DFT results

## ZrPd2P2 [P-3m1]
r2SCAN results
formation energy: -0.90 eV per atom

## ZnIn2SiN4 [I-42m]
r2SCAN results
density: 6.18 g/cm³
energy above competing phases: 66 meV/atom
cohesive energy: 4.23 eV/atom

## MgPd5Ag2 [I4/mmm], (116) surface
r2SCAN results
work function: 4.62 eV

## Cd2SnGeP4 [I-4]
r2SCANh results
volume: 23.8 Å³ per atom

## Mg8Hg3RhS12 [P1]
r2SCAN results
volume: 23.3 Å³ per atom

## BaGeSi3O9 [P-6c2]
r2SCAN results
density: 4.03 g/cm³
energy above competing phases: -18 meV/atom
cohesive energy: 6.09 eV/atom

## Dion–Jacobson layered perovskite CsBa2Ta3O10
r2SCAN results
density: 7.38 g/cm³
energy above competing phases: -4 meV/atom
cohesive energy: 6.74 eV/atom

## (112) La3Pt4Ga7 surface [C2/m]
r2SCAN+rVV10 results
work function: 3.77 eV